Relaxed structures from a DFT study of Ti on Sn's site in Zn2SnO4 (P4122)

They can include metastable forms and reference structures, such as a clean host or a free molecule. Learned potentials proposed many of the starting structures, and made any amorphous part.

A periodic cell (O160Sn39TiZn80, charge +2), relaxed in r2SCAN:
280
Lattice="6.133 12.266 -8.6148 6.133 12.266 8.6148 12.266 -6.133 -8.6148" pbc="T T T"
O 18.368 7.715 -15.206
Zn 17.032 6.143 -15.087
O 16.836 3.221 -13.017
O 16.845 6.083 -12.996
O 16.813 9.338 -12.996
Sn 15.336 4.709 -12.931
O 13.837 6.081 -12.868
Zn 18.384 10.9 -12.907
O 19.976 9.331 -12.849
O 13.83 9.351 -12.828
Zn 16.835 7.683 -11.837
O 15.199 4.56 -10.861
Zn 13.644 0.015 -10.773
Sn 13.706 3.072 -10.776
O 12.328 4.569 -10.829
Zn 13.644 6.135 -10.769
Sn 13.699 9.201 -10.76
Sn 19.825 9.195 -10.769
O 12.31 10.709 -10.793
O 15.177 10.702 -10.838
O 18.455 10.699 -10.825
Zn 19.771 12.267 -10.763
O 12.329 1.57 -10.718
O 15.199 1.577 -10.685
O 12.318 7.71 -10.709
O 15.19 7.715 -10.682
O 18.454 7.695 -10.717
O 18.457 13.833 -10.712
O 21.326 13.84 -10.688
Zn 10.66 10.517 -9.817
Zn 10.708 4.572 -9.704
Zn 16.837 4.582 -9.696
Zn 16.84 10.7 -9.694
Zn 12.164 -4.572 -8.653
O 13.835 0.06 -8.672
O 13.845 2.931 -8.702
O 13.838 6.192 -8.669
O 7.724 9.045 -8.704
O 13.842 9.067 -8.691
O 19.966 12.325 -8.667
O 19.98 15.19 -8.697
O 10.702 0.07 -8.559
Zn 12.263 1.395 -8.617
Sn 15.334 1.446 -8.613
O 10.707 6.182 -8.557
O 16.834 6.193 -8.561
Sn 9.202 7.537 -8.615
Zn 12.275 7.496 -8.611
Zn 18.398 7.51 -8.614
Sn 15.335 7.567 -8.61
O 8.446 12.119 -8.589
O 9.953 12.118 -8.641
O 16.827 12.317 -8.561
O 13.78 12.368 -8.647
Zn 18.405 13.64 -8.613
Sn 15.35 13.699 -8.622
Sn 21.468 13.699 -8.618
Zn 12.366 13.823 -8.571
O 10.688 2.933 -8.534
O 10.679 9.042 -8.523
O 16.82 9.061 -8.529
O 16.825 15.193 -8.534
Zn 13.795 -1.486 -7.486
Zn 7.686 4.564 -7.544
Zn 13.83 4.576 -7.535
Zn 13.813 10.716 -7.539
Zn 19.951 10.703 -7.547
Zn 19.954 16.831 -7.542
Zn 7.737 10.527 -7.412
O 12.139 13.797 -6.566
O 15.457 13.85 -6.554
O 9.314 13.891 -6.647
O 9.345 -4.555 -6.542
Zn 10.868 0.015 -6.456
O 9.34 1.581 -6.547
O 12.206 1.568 -6.516
O 15.476 1.58 -6.541
Sn 10.835 3.074 -6.464
Zn 10.896 6.132 -6.457
Zn 17.026 6.133 -6.461
O 6.083 7.715 -6.518
O 9.338 7.724 -6.543
O 12.217 7.705 -6.514
O 15.478 7.708 -6.539
O 18.339 7.7 -6.513
Sn 4.698 9.205 -6.47
Sn 16.967 9.199 -6.459
O 12.146 10.764 -6.469
Zn 17.021 12.264 -6.462
O 18.334 13.828 -6.514
O 21.611 13.846 -6.546
Sn 16.969 15.335 -6.463
Zn 17.029 18.401 -6.462
Sn 10.813 -3.057 -6.438
O 9.325 -1.573 -6.365
O 12.189 -1.563 -6.395
O 9.335 4.559 -6.38
O 12.213 4.57 -6.404
O 15.479 4.561 -6.37
Sn 10.847 9.194 -6.447
O 6.088 10.713 -6.434
O 15.463 10.686 -6.38
O 18.339 10.7 -6.403
Zn 10.777 12.285 -6.405
Sn 10.822 15.348 -6.421
O 12.202 16.82 -6.418
O 15.475 16.825 -6.379
O 18.343 16.832 -6.408
O 21.619 16.837 -6.391
O 9.359 10.679 -6.32
Zn 7.698 1.552 -5.395
Zn 13.822 1.57 -5.384
Zn 7.694 7.681 -5.377
Zn 13.837 7.685 -5.385
Zn 7.688 13.82 -5.391
Zn 13.825 13.817 -5.395
Zn 19.96 13.824 -5.393
Zn 19.953 19.964 -5.374
O 10.687 -0.055 -4.356
O 4.55 3.204 -4.383
O 10.689 3.208 -4.393
O 16.838 3.217 -4.379
O 4.57 6.077 -4.359
O 10.703 6.077 -4.364
O 10.715 9.345 -4.376
O 16.83 9.339 -4.38
O 16.826 12.208 -4.361
O 10.674 15.463 -4.38
O 16.817 15.471 -4.396
O 10.695 18.334 -4.367
O 16.833 18.338 -4.365
Zn 6.126 -1.369 -4.309
Sn 9.185 -1.423 -4.295
O 13.824 -0.057 -4.26
Sn 9.205 4.701 -4.313
Sn 15.34 4.704 -4.301
Zn 6.138 4.76 -4.317
Zn 12.272 4.757 -4.306
O 7.702 6.071 -4.25
O 16.851 6.076 -4.341
Sn 9.208 10.82 -4.256
Sn 15.326 10.835 -4.313
Zn 6.136 10.892 -4.301
Zn 12.261 10.899 -4.313
Zn 18.39 10.904 -4.315
O 7.709 12.206 -4.267
O 10.684 12.224 -4.35
O 13.817 12.207 -4.274
Sn 9.187 16.973 -4.296
Zn 12.265 17.031 -4.296
Sn 15.332 16.965 -4.311
Zn 18.402 17.024 -4.311
O 13.83 18.34 -4.258
O 7.682 -0.047 -4.229
O 7.706 3.199 -4.225
O 13.853 3.21 -4.219
O 13.843 6.078 -4.247
O 7.715 9.338 -4.218
O 13.836 9.346 -4.234
O 19.985 9.331 -4.233
O 19.963 12.205 -4.249
O 13.828 15.467 -4.241
O 19.987 15.473 -4.232
Zn 4.585 1.561 -3.231
Zn 10.717 1.568 -3.238
Zn 4.58 7.705 -3.241
Zn 10.718 7.685 -3.226
Zn 16.85 7.69 -3.228
Zn 10.703 13.827 -3.192
Zn 16.844 13.832 -3.236
Zn 10.701 19.959 -3.238
Zn 16.845 19.95 -3.244
Sn 7.58 3.07 -2.169
Sn 13.702 3.067 -2.151
O 2.929 4.549 -2.234
O 6.202 4.565 -2.212
O 9.065 4.555 -2.242
O 12.331 4.568 -2.208
O 15.206 4.558 -2.23
Zn 7.526 6.141 -2.156
Zn 13.649 6.132 -2.156
Sn 13.698 9.202 -2.159
Sn 19.841 9.217 -2.192
O 6.193 10.701 -2.209
O 9.059 10.686 -2.208
O 12.326 10.704 -2.211
O 15.186 10.697 -2.245
O 18.461 10.689 -2.194
Zn 13.643 12.268 -2.154
Sn 13.698 15.33 -2.161
O 9.053 16.819 -2.236
O 12.321 16.83 -2.213
O 15.188 16.821 -2.245
Zn 13.639 18.394 -2.157
Sn 13.688 21.458 -2.167
Zn 7.499 0.005 -2.134
O 9.052 1.573 -2.071
O 6.189 7.694 -2.099
O 9.064 7.713 -2.071
O 12.337 7.695 -2.099
O 15.216 7.726 -2.063
Sn 7.559 9.195 -2.146
Zn 7.504 12.266 -2.146
O 9.051 13.84 -2.069
O 12.328 13.83 -2.099
O 15.193 13.844 -2.078
O 12.319 19.968 -2.104
O 15.198 19.989 -2.071
O 2.954 1.629 -1.967
O 6.16 1.575 -2.017
O 18.527 7.664 -2.045
Zn 4.593 4.646 -1.127
Zn 10.712 4.579 -1.083
Zn 16.851 4.59 -1.077
Zn 10.725 10.708 -1.062
Zn 16.82 10.743 -1.088
Zn 10.704 16.843 -1.079
O 1.578 2.897 -0.06
O 7.734 2.962 -0.085
O 7.698 6.201 -0.056
O 13.844 6.185 -0.056
O 7.708 9.056 -0.08
O 13.843 9.062 -0.086
O 7.697 12.328 -0.051
O 13.836 12.327 -0.055
O 7.707 15.191 -0.085
O 13.841 15.193 -0.09
O 13.827 18.449 -0.06
Ti 3.067 1.731 -0.001
O 16.887 6.239 0.037
Zn 6.133 7.518 0.003
Zn 12.267 7.503 -0.006
Sn 9.206 7.57 -0.001
Sn 15.318 7.569 0.006
Zn 12.269 13.645 0.001
Sn 9.199 13.7 0
Sn 15.332 13.706 -0.005
Zn 12.264 19.77 -0.003
O 4.554 2.896 0.063
O 4.562 6.188 0.063
O 10.701 6.191 0.053
O 4.56 9.064 0.086
O 10.699 9.057 0.08
O 16.797 9.101 0.091
O 10.704 12.331 0.053
O 10.687 15.196 0.082
O 10.703 18.46 0.053
O 10.693 21.335 0.076
Zn 7.708 4.611 1.089
Zn 7.681 10.705 1.063
Zn 13.819 10.711 1.071
O 6.074 7.699 2.101
O 9.346 7.713 2.069
O 12.218 7.699 2.096
Sn 10.846 9.197 2.145
Zn 10.897 12.273 2.149
O 9.347 13.842 2.07
O 12.209 13.836 2.102
Zn 10.897 18.407 2.149
O 3.198 4.545 2.232
Zn 4.76 6.147 2.161
Sn 4.706 9.207 2.158
O 6.08 10.706 2.214
O 9.344 10.686 2.211
O 12.208 10.706 2.211
Sn 10.835 15.335 2.151
O 9.337 16.821 2.233
O 12.206 16.837 2.21
Zn 7.697 7.686 3.219
Zn 7.698 13.825 3.2
O 10.688 9.341 4.218
Sn 9.192 10.82 4.257
Zn 6.136 10.897 4.318
O 10.689 12.209 4.268
Sn 9.203 16.976 4.292
O 7.689 9.343 4.377
O 7.715 12.223 4.354
O 9.042 10.679 6.321
Zn 7.627 12.285 6.407
O 6.257 10.763 6.472

A periodic cell (O64Sn15TiZn32, charge +2), relaxed in HSE06:
112
Lattice="6.133 6.133 -8.6148 6.133 -6.133 -8.6148 -6.133 6.133 -8.6148" pbc="T T T"
Zn 4.767 6.133 -23.714
O 4.551 3.207 -21.634
O 4.572 6.064 -21.614
Zn 6.142 4.754 -21.544
O 7.723 3.193 -21.435
Zn 4.576 7.674 -20.47
O 2.932 4.548 -19.491
Sn 7.578 3.066 -19.389
O 6.216 4.559 -19.443
O 6.177 1.577 -19.253
O 9.066 1.586 -19.282
O 2.927 7.717 -19.295
O 2.95 1.638 -19.195
Zn 4.593 4.638 -18.363
O 7.657 0.109 -17.259
O 1.589 2.889 -17.305
O 7.735 2.957 -17.319
O 1.57 6.187 -17.288
O 1.594 9.04 -17.332
O 10.739 0.108 -17.202
Sn 9.198 1.432 -17.231
Zn 6.234 1.57 -17.181
Ti 3.065 1.74 -17.232
O 4.541 2.889 -17.157
O 4.56 6.187 -17.174
Sn 3.065 7.547 -17.231
Zn 1.536 4.638 -16.098
Zn 1.605 10.518 -16.031
O 3.18 1.638 -15.267
O 5.987 1.536 -15.179
O -0.047 1.577 -15.208
O 9.33 1.585 -15.18
O 3.203 7.716 -15.167
O 6 -1.519 -15.08
Sn -1.448 3.066 -15.072
Zn -1.387 6.148 -15.074
Zn 4.752 6.137 -15.067
O -0.064 7.714 -15.128
Sn -1.439 9.201 -15.082
O -0.054 10.696 -15.05
O 9.344 -1.574 -15.005
Zn 4.634 0.018 -15.013
Sn 4.678 3.083 -15.028
O 3.198 4.548 -14.97
O 6.052 4.547 -15.033
O -0.086 4.56 -15.019
O 3.223 -1.605 -14.925
Zn 7.673 1.544 -14.012
Zn 1.546 1.556 -14.003
Zn 1.554 7.674 -13.991
O 4.579 -2.935 -12.992
Sn 9.209 -1.429 -12.95
O 4.549 -0.062 -12.958
O -1.593 3.193 -13.026
O 4.54 3.207 -12.991
O -1.588 6.058 -12.961
O 4.564 6.056 -12.956
O 7.723 -2.926 -12.856
Sn 3.077 -1.455 -12.878
Zn 6.13 -1.368 -12.946
O 1.586 -0.075 -12.886
O 7.699 -0.077 -12.891
O 7.683 3.198 -12.856
Sn 3.055 4.704 -12.896
Zn -0.012 4.753 -12.917
Zn 6.133 4.764 -12.902
O 1.579 3.208 -12.827
O 1.558 6.063 -12.848
Zn 4.561 1.557 -11.818
Zn -1.549 7.688 -11.845
O -3.226 4.528 -10.922
Sn 7.585 -3.051 -10.819
O 2.927 -1.586 -10.842
O 6.211 -1.586 -10.814
Zn 1.384 0.015 -10.773
Zn 7.511 0.004 -10.78
Sn 1.436 3.068 -10.765
Sn 7.56 3.054 -10.786
O 0.051 4.563 -10.797
O 2.918 4.559 -10.842
O 6.263 4.614 -10.768
O 6.276 -4.597 -10.668
O 0.061 1.581 -10.719
O 2.918 1.589 -10.673
O 6.2 1.571 -10.72
Zn 1.363 6.133 -10.748
Zn -1.608 4.385 -9.816
Zn 4.575 -1.514 -9.689
Zn 4.593 4.582 -9.692
Zn 6.03 -4.563 -8.666
O 1.571 0.089 -8.67
O 1.579 2.94 -8.706
O 4.559 0.089 -8.562
Zn 0 1.384 -8.616
Zn 6.13 1.384 -8.616
Sn 3.065 1.456 -8.616
O -3.801 6.001 -8.586
O -2.335 6.001 -8.647
O 4.529 -3.176 -8.528
O -1.597 2.907 -8.515
O 4.551 2.94 -8.526
Zn 1.555 -1.514 -7.543
Zn 1.537 4.582 -7.541
O 3.212 1.589 -6.559
O -0.07 1.571 -6.513
O 3.203 -1.586 -6.39
Sn -1.43 3.054 -6.447
Zn 1.569 1.556 -5.415
Sn 3.053 -1.455 -4.354
O 1.581 -0.062 -4.274
Zn -1.544 1.544 -3.22
Zn 1.495 0.018 -2.219

A periodic cell (O64Sn15TiZn32), relaxed in HSE06:
112
Lattice="6.133 6.133 -8.6148 6.133 -6.133 -8.6148 -6.133 6.133 -8.6148" pbc="T T T"
Zn 4.741 6.135 -23.695
O 4.547 3.2 -21.628
O 4.556 6.058 -21.592
Zn 6.133 4.754 -21.536
O 7.724 3.203 -21.45
Zn 4.576 7.683 -20.464
O 2.938 4.558 -19.474
Sn 7.583 3.069 -19.388
O 6.211 4.559 -19.436
O 6.216 1.574 -19.339
O 9.076 1.589 -19.292
O 2.928 7.724 -19.292
O 2.968 1.588 -19.198
Zn 4.582 4.547 -18.29
O 7.69 0.088 -17.283
Zn 6.097 1.417 -17.254
O 1.62 2.896 -17.305
O 7.72 2.937 -17.33
O 1.57 6.206 -17.28
O 1.588 9.071 -17.324
O 1.669 0.115 -17.225
O 4.463 0.115 -17.245
O 10.71 0.089 -17.182
Ti 3.069 1.347 -17.237
Zn 0.039 1.42 -17.207
Sn 9.201 1.445 -17.232
O 4.508 2.896 -17.16
O 4.561 6.206 -17.184
Sn 3.066 7.57 -17.232
Zn 1.549 4.546 -16.175
Zn 7.68 4.582 -16.16
Zn 1.558 10.704 -16.143
O 3.167 1.584 -15.268
O 6.027 1.561 -15.15
O 9.323 1.588 -15.172
O 3.205 7.724 -15.173
Zn 4.717 0.009 -15.08
O -0.083 1.574 -15.124
Sn -1.452 3.069 -15.076
Sn 4.654 3.066 -15.124
Zn -1.387 6.135 -15.076
Zn 4.751 6.131 -15.08
O -0.074 7.708 -15.125
Sn -1.442 9.198 -15.075
O 3.214 -1.575 -14.986
O 9.333 -1.585 -14.981
O 6.047 4.547 -15.042
O -0.08 4.559 -15.029
O 3.192 4.557 -14.991
O -0.073 10.695 -15.031
Zn 7.66 1.549 -14.015
Zn 1.567 1.554 -14.029
Zn 1.556 7.682 -14
O 4.556 -2.933 -13.016
O 4.559 -0.072 -12.977
O -1.593 3.204 -13.015
O 4.537 3.189 -13.046
O -1.581 6.064 -12.964
O 4.566 6.056 -12.973
Sn 3.07 -1.443 -12.921
Zn 6.134 -1.396 -12.915
Sn 9.195 -1.444 -12.918
O 1.58 -0.069 -12.886
O 7.699 -0.077 -12.878
Sn 3.07 4.688 -12.933
Zn 6.131 4.735 -12.937
Zn -0.002 4.754 -12.928
O 1.576 6.058 -12.872
O 7.728 -2.943 -12.804
O 1.586 3.199 -12.837
O 7.707 3.201 -12.835
Zn 4.576 1.559 -11.855
Zn -1.565 7.688 -11.822
O 2.936 -1.58 -10.865
O 2.932 4.548 -10.869
O -3.217 4.558 -10.865
O 6.217 -1.585 -10.809
Zn 1.385 0.002 -10.774
Zn 7.514 -0.002 -10.77
Sn 1.441 3.065 -10.774
Sn 7.569 3.065 -10.771
O 0.072 4.561 -10.82
O 6.215 4.571 -10.811
Zn 1.393 6.134 -10.77
O 6.238 -4.571 -10.702
Sn 7.609 -3.067 -10.726
O 0.073 1.574 -10.725
O 2.931 1.587 -10.678
O 6.202 1.574 -10.721
Zn 4.586 -1.55 -9.69
Zn -1.56 4.569 -9.71
Zn 4.581 4.589 -9.69
O 1.574 0.079 -8.669
O 1.584 2.938 -8.713
O 4.557 0.079 -8.566
Zn -0.001 1.383 -8.622
Sn 3.066 1.449 -8.617
Zn 6.132 1.383 -8.613
O 4.546 -3.195 -8.52
O -1.589 2.938 -8.527
O 4.548 2.938 -8.522
Zn 1.55 4.589 -7.544
O 3.201 1.587 -6.556
O -0.07 1.575 -6.514
Sn -1.437 3.066 -6.465
O 3.196 -1.581 -6.37
O -0.086 4.574 -6.426
Zn 1.556 1.558 -5.38
Sn 3.061 -1.441 -4.314
O 1.571 -0.072 -4.257
Zn -1.528 1.549 -3.222
Zn 1.407 0.006 -2.152

A periodic cell (O64Sn15TiZn32, charge +1, net moment 1 μB), relaxed in HSE06 with forces of up to 0.20 eV/Å left:
112
Lattice="6.133 6.133 -8.6148 6.133 -6.133 -8.6148 -6.133 6.133 -8.6148" pbc="T T T"
Zn 4.735 6.134 -23.692
O 4.546 3.195 -21.62
O 4.553 6.06 -21.593
Zn 6.135 4.762 -21.543
O 7.724 3.2 -21.437
Zn 4.574 7.685 -20.462
O 2.953 4.547 -19.472
Sn 7.602 3.087 -19.381
O 6.227 4.566 -19.447
O 6.198 1.581 -19.277
O 9.061 1.581 -19.289
O 2.924 7.718 -19.293
O 2.957 1.56 -19.192
Zn 4.604 4.585 -18.33
O 7.63 0.138 -17.258
O 1.677 2.892 -17.299
O 7.729 2.962 -17.326
O 1.572 6.2 -17.285
O 1.584 9.058 -17.326
O 1.645 0.083 -17.213
O 4.455 0.103 -17.237
O 10.673 0.088 -17.183
Ti 3.02 1.277 -17.235
Zn 0.019 1.416 -17.212
Zn 6.093 1.459 -17.249
Sn 9.199 1.475 -17.232
O 4.601 2.869 -17.182
O 4.563 6.193 -17.184
Zn 0 7.514 -17.225
Sn 3.067 7.562 -17.234
Zn 1.544 4.556 -16.176
Zn 1.544 10.659 -16.127
O 3.182 1.588 -15.28
O 6.041 1.553 -15.209
O 9.328 1.596 -15.176
O 3.206 7.713 -15.173
Zn 4.703 -0.019 -15.097
O -0.078 1.574 -15.142
Sn -1.441 3.076 -15.074
Sn 4.642 3.067 -15.102
Zn -1.387 6.14 -15.076
Zn 4.76 6.133 -15.079
O -0.074 7.71 -15.123
Sn -1.449 9.196 -15.071
O 3.205 -1.588 -14.989
O 9.325 -1.582 -14.98
O 3.196 4.548 -14.999
O 6.041 4.532 -15.043
O -0.072 4.564 -15.026
O -0.083 10.695 -15.026
Zn 7.699 1.546 -14.002
Zn 1.564 1.559 -14.029
Zn 1.556 7.69 -14.009
O 4.558 -2.934 -13.012
O 4.565 -0.064 -12.998
O -1.588 3.205 -13.016
O 4.539 3.178 -13.045
O -1.579 6.066 -12.956
O 4.566 6.052 -12.972
Sn 3.078 -1.439 -12.93
Zn 6.133 -1.405 -12.911
Sn 9.196 -1.448 -12.918
O 1.587 -0.066 -12.893
O 7.698 -0.078 -12.883
Sn 3.069 4.692 -12.931
Zn 6.134 4.73 -12.938
Zn -0.003 4.757 -12.928
O 1.575 6.069 -12.868
O 7.728 -2.947 -12.797
O 1.592 3.207 -12.838
O 7.704 3.196 -12.842
Zn 4.576 1.547 -11.844
Zn -1.593 7.684 -11.822
O 2.948 -1.573 -10.872
O -3.221 4.554 -10.865
O 2.922 4.57 -10.863
O 6.229 -1.59 -10.804
Zn 1.396 0.02 -10.782
Zn 7.511 -0.001 -10.77
Sn 1.439 3.071 -10.773
Sn 7.565 3.062 -10.775
O 0.078 4.576 -10.818
O 6.209 4.568 -10.814
Zn 1.409 6.134 -10.79
O 6.236 -4.571 -10.678
Sn 7.619 -3.07 -10.724
O 0.072 1.581 -10.726
O 2.929 1.596 -10.679
O 6.201 1.571 -10.721
Zn 4.595 -1.537 -9.691
Zn -1.56 4.556 -9.715
Zn 4.581 4.581 -9.689
O 1.574 0.088 -8.673
O 1.587 2.955 -8.713
O 4.556 0.083 -8.566
Zn -0.001 1.385 -8.625
Sn 3.066 1.457 -8.617
O 4.556 -3.19 -8.523
O -1.587 2.928 -8.526
O 4.548 2.941 -8.519
Zn 1.553 -1.525 -7.534
Zn 1.537 4.574 -7.524
O 3.2 1.586 -6.555
O -0.069 1.571 -6.516
Sn -1.441 3.056 -6.462
O 3.203 -1.577 -6.367
O -0.094 4.57 -6.424
Zn 1.557 1.56 -5.383
Sn 3.062 -1.444 -4.312
O 1.57 -0.075 -4.266
Zn -1.526 1.548 -3.221
Zn 1.392 0 -2.183

A periodic cell (O64Sn15TiZn32, charge +1, net moment 1 μB), relaxed in HSE06 with forces of up to 0.22 eV/Å left:
112
Lattice="6.133 6.133 -8.6148 6.133 -6.133 -8.6148 -6.133 6.133 -8.6148" pbc="T T T"
Zn 4.734 6.134 -23.686
O 6.056 4.573 -23.645
O 4.54 3.203 -21.624
O 4.562 6.069 -21.598
Zn 6.136 4.755 -21.537
O 7.724 3.206 -21.447
O 2.94 4.547 -19.476
Sn 7.578 3.078 -19.391
O 6.211 4.565 -19.438
O 6.204 1.583 -19.314
O 9.071 1.592 -19.285
O 2.924 7.719 -19.292
O 2.944 1.578 -19.182
Zn 4.59 4.575 -18.307
O 7.7 0.094 -17.276
Zn 6.11 1.424 -17.25
O 1.627 2.902 -17.275
O 7.714 2.945 -17.326
O 1.568 6.202 -17.283
O 1.589 9.067 -17.324
O 1.656 0.111 -17.217
O 4.482 0.077 -17.25
O 10.734 0.113 -17.194
Ti 3.102 1.247 -17.226
Zn 0.015 1.419 -17.22
Sn 9.192 1.459 -17.233
O 4.434 2.9 -17.171
O 4.559 6.202 -17.183
Sn 3.067 7.566 -17.231
Zn 1.537 4.619 -16.118
Zn 1.556 10.674 -16.125
O 3.176 1.56 -15.275
O -0.06 1.59 -15.181
O 6.026 1.568 -15.18
O 9.337 1.587 -15.177
O 3.205 7.721 -15.171
Zn 4.74 0 -15.052
Sn -1.462 3.086 -15.077
Sn 4.639 3.063 -15.121
Zn -1.395 6.149 -15.071
Zn 4.755 6.135 -15.08
O -0.073 7.713 -15.124
Sn -1.44 9.2 -15.074
O 3.218 -1.58 -14.985
O 9.339 -1.573 -14.994
O 6.029 4.539 -15.049
O -0.091 4.567 -15.023
O 3.182 4.553 -14.983
Zn 7.665 1.547 -14.017
Zn 1.579 1.551 -14.025
Zn 1.556 7.685 -13.999
O 4.53 3.188 -13.052
O 4.561 -2.936 -13.005
O 4.566 -0.075 -12.969
O -1.591 3.202 -13.024
O -1.586 6.066 -12.957
O 4.571 6.055 -12.963
Sn 3.071 -1.44 -12.923
Zn 6.132 -1.401 -12.911
Sn 9.201 -1.434 -12.934
O 1.58 -0.068 -12.892
O 7.698 -0.081 -12.882
Sn 3.068 4.694 -12.918
Zn 6.131 4.725 -12.946
Zn -0.004 4.76 -12.922
O 1.575 6.062 -12.87
O 7.733 -2.949 -12.817
O 1.587 3.198 -12.844
O 7.708 3.198 -12.841
Zn 4.574 1.561 -11.851
Zn -1.556 1.556 -11.844
Zn -1.566 7.688 -11.819
Zn 4.582 7.68 -11.837
O 2.936 -1.58 -10.866
O -3.213 4.55 -10.864
O 2.934 4.552 -10.86
Sn 7.629 -3.069 -10.769
O 6.236 -1.605 -10.799
Zn 1.387 0.009 -10.775
Zn 7.505 0.003 -10.772
Sn 1.445 3.064 -10.778
Sn 7.568 3.06 -10.773
O 0.079 4.564 -10.824
O 6.222 4.574 -10.813
Zn 1.393 6.136 -10.772
O 0.073 1.579 -10.727
O 2.93 1.587 -10.682
O 6.201 1.575 -10.722
O 6.237 -4.565 -10.643
Zn 4.586 -1.533 -9.697
Zn -1.549 4.521 -9.731
Zn 4.589 4.578 -9.697
O 1.574 0.084 -8.67
O 1.585 2.94 -8.716
O 4.56 0.084 -8.565
Zn 0 1.384 -8.624
Zn 6.131 1.39 -8.613
Sn 3.066 1.453 -8.62
O 4.559 -3.193 -8.526
O -1.587 2.928 -8.524
O 4.548 2.945 -8.52
Zn 1.535 -1.535 -7.543
Zn 1.545 4.581 -7.548
O 3.205 1.591 -6.557
O -0.071 1.573 -6.515
Sn -1.435 3.06 -6.461
O 3.189 -1.576 -6.37
O -0.083 4.569 -6.421
Zn 1.558 1.548 -5.399
Sn 3.059 -1.439 -4.311
O 1.564 -0.069 -4.253
Zn 1.411 -0.007 -2.169

A periodic cell (O64Sn15TiZn32, charge +2), relaxed in DD-RSH-CAM with forces of up to 0.11 eV/Å left:
112
Lattice="6.133 6.133 -8.6148 6.133 -6.133 -8.6148 -6.133 6.133 -8.6148" pbc="T T T"
Zn 4.757 6.133 -23.714
O 4.544 3.208 -21.645
O 4.565 6.047 -21.611
Zn 6.142 4.744 -21.543
O 7.731 3.194 -21.426
Zn 4.582 7.668 -20.471
O 2.932 4.54 -19.501
Sn 7.588 3.07 -19.39
O 6.232 4.556 -19.442
O 6.199 1.587 -19.26
O 9.065 1.597 -19.271
O 2.928 7.725 -19.283
O 2.948 1.643 -19.185
Zn 4.599 4.644 -18.365
O 7.668 0.127 -17.259
O 1.595 2.88 -17.313
O 7.743 2.96 -17.331
O 1.576 6.205 -17.284
O 1.602 9.039 -17.341
O 10.728 0.127 -17.203
Sn 9.198 1.445 -17.231
Zn 6.246 1.59 -17.181
Ti 3.065 1.737 -17.231
O 4.553 6.204 -17.177
Sn 3.065 7.555 -17.231
O 4.534 2.881 -17.148
Zn 1.531 4.644 -16.096
Zn 1.606 10.514 -16.028
O 3.182 1.643 -15.277
O 5.973 1.544 -15.179
O -0.069 1.588 -15.202
O 9.331 1.596 -15.191
O 3.202 7.725 -15.179
O 5.987 -1.53 -15.075
Sn -1.458 3.07 -15.072
Zn -1.4 6.15 -15.074
Zn 4.741 6.136 -15.069
O -0.081 7.721 -15.126
Sn -1.447 9.202 -15.082
O 9.345 -1.581 -14.992
Zn 4.63 0.016 -15
Sn 4.669 3.081 -15.032
O 3.198 4.54 -14.961
O 6.035 4.539 -15.037
O -0.103 4.556 -15.02
O -0.068 10.688 -15.05
O 3.223 -1.614 -14.916
Zn 7.671 1.537 -14.009
Zn 1.537 1.553 -14.002
Zn 1.548 7.668 -13.991
O 4.57 -2.935 -13.004
O 4.543 -0.081 -12.954
O -1.601 3.194 -13.036
O 4.53 3.204 -13.006
O -1.595 6.042 -12.96
O 4.558 6.037 -12.957
Sn 3.075 -1.463 -12.881
Zn 6.13 -1.384 -12.94
Sn 9.209 -1.439 -12.949
O 1.592 -0.09 -12.887
O 7.705 -0.096 -12.89
Zn -0.012 4.744 -12.918
Sn 3.055 4.694 -12.898
Zn 6.133 4.748 -12.907
O 1.565 6.046 -12.851
O 7.733 -2.928 -12.842
O 1.586 3.209 -12.817
O 7.693 3.198 -12.843
Zn 4.567 1.552 -11.817
Zn -1.54 7.685 -11.845
Zn 4.592 7.67 -11.839
O 2.928 -1.592 -10.855
O -3.226 4.519 -10.93
O 2.918 4.552 -10.854
Sn 7.594 -3.052 -10.815
O 6.229 -1.594 -10.81
Zn 1.397 0.016 -10.773
Zn 7.522 0.003 -10.778
Sn 1.444 3.069 -10.765
Sn 7.569 3.054 -10.784
O 0.066 4.555 -10.797
O 6.276 4.603 -10.772
O 6.29 -4.59 -10.668
O 0.078 1.588 -10.721
O 2.918 1.599 -10.663
O 6.217 1.577 -10.72
Zn 1.373 6.133 -10.748
Zn -1.609 4.381 -9.819
Zn 4.579 -1.506 -9.69
Zn 4.597 4.589 -9.691
Zn 6.018 -4.543 -8.666
O 1.578 0.108 -8.668
O 1.586 2.942 -8.718
O 4.552 0.108 -8.564
Zn 0 1.395 -8.616
Zn 6.13 1.395 -8.616
Sn 3.065 1.466 -8.616
O -3.793 6.013 -8.587
O -2.343 6.013 -8.645
O 4.52 -3.172 -8.517
O -1.604 2.906 -8.506
O 4.544 2.942 -8.514
Zn 1.552 -1.506 -7.543
Zn 1.532 4.589 -7.541
O 3.212 1.599 -6.57
O -0.087 1.577 -6.512
O 3.202 -1.592 -6.376
Sn -1.439 3.054 -6.448
Zn 1.563 1.552 -5.416
Sn 3.054 -1.463 -4.351
O 1.587 -0.081 -4.278
Zn 1.499 0.016 -2.233
